Simulation summary

AgCrTiSe4 (Ima2) was studied in r²SCAN, where its mean Bader basin volume (Ag) equals 22.5 Å³, its mean Bader basin volume (Cr) equals 11.1 Å³, its mean Bader basin volume (Ti) equals 10.0 Å³ and its mean Bader basin volume (Se) equals 28.3 Å³.